H abstraction from cod, Cu(hfac)(cod)* → Cu(cyclo[CH<sub>2</sub>CH<sub>2</sub>CHCHCH<sub>2</sub>CHCHCH])(hfac)* + H*, on C<sub>2</sub>H<sub>5</sub>-covered (3.8 nm⁻²) θ-CuAl<sub>2</sub>(001) terminated by Al, 1.83 nm² cell, cod: 1,5-cyclooctadiene, hfac: hexafluoroacetylacetonate
functional: optB88-vdW//rev-vdW-DF2
remark: the same calculation in rev-vdW-DF2 missed its lab check on clean surfaces' barriers; the layer rearranges into a higher form than its reference, and a lower one may exist; an adsorbed state may be short-lived; it may split as it lands; the surface itself rearranges
barrier height from the adsorbed reactant to the transition state: 1.32 eV

clean (0001) surface of ruthenium, band of the bend of CH bonded to two C and Co (the 2nd highest in wavenumber of 6 such; one mode per cell) at the reacting site after the step CoCp(CO)2 → Co(C5H5)(CO)* + CO*, 1.0 nm² cell
functional: rev-vdW-DF2
remark: not checked against measurements; the product may have lower forms
infrared band strength per cell for out-of-plane polarisation: 0.0 km/mol

ruthenium interstitial in amorphous SiBCN with 8% hydrogen, charge -1, Fermi level at mid-gap, mean over cells' lowest sites
functional: HSE06 on r²SCAN geometries
remark: not checked against measurements; the glass is a bond-switching model; charge or spin leaves the guest in some cells; the guest binds to a flaw of the glass in some cells; the glass settled further in some cells
solution energy relative to a free ruthenium atom: -3.36 eV

amorphous In-Ga-Zn oxide (In:Ga:Zn = 5:1:6), O atom (bonded to 2 In and 2 Zn; 3.52 Å from the defect) at interstitial H (charge +1; as a hydroxyl; nearest metals Zn at 2.4 Å, In at 2.5 Å, In at 2.6 Å, In at 2.7 Å and In at 3.0 Å)
functional: HSE06 on r²SCAN geometries
remark: such values missed their lab check; a learned potential made the glass; the structure isn't a minimum in HSE06
¹⁷O NMR quadrupolar coupling parameter C_Q: 3.50 MHz

zinc-blende GaP (F-43m), Pt on Ga's site, net spin 2 μB at charge +1 and 3 μB at charge 0
functional: DD-r²SCAN + one-dimensional multiphonon theory with HSE06 coupling
remark: the spin is unsure; from an extrapolated curve; such values missed their lab check badly, and real capture can be far faster
σ<sub>p</sub> (direct multiphonon, 300 K, q = 0): 1.4e-15 cm²

wurtzite AlN (P63mc), B on Al's site next to Sc on Al's site, charge 0, atom: N with 1 B at 1.62 Å, 2 Al at 1.91 to 1.92 Å and 1 Sc at 2.08 Å, 1.6 Å from the defect
functional: HSE06 ΔSCF on r²SCAN geometries
remark: such values missed their lab check
N 1s core-level binding energy shift from the defect-free crystal: -0.12 eV

hexagonal La<sub>2</sub>O<sub>3</sub>, O<sub>i</sub> center, net spin 0 μB at charge 0 and 1 μB at charge -1, in a metastable form at charge -1
functional: HISS
remark: one charge is never the lowest (negative U); the host also self-traps holes; such values missed their lab check
emission linewidth at 0 K for hole capture by the -1 charge state: 0.49 eV

hydroxylated anatase TiO2(001), with 4.7 terminal OH per nm², F atom (bonded to Ti of the surface; one of 2 alike) of reacted F2 (split into 2 × F (on Ti)), coverage 0.78 per nm²
functional: r²SCAN ΔSCF on r²SCAN+rVV10 geometries
remark: its lab check passed, but had no case like this; the real surface's full reconstruction is left out; other products may be lower
F 1s core ionization energy (relative to the vacuum level of the surface with no adsorbate, calibrated using one experimental peak): 689.65 eV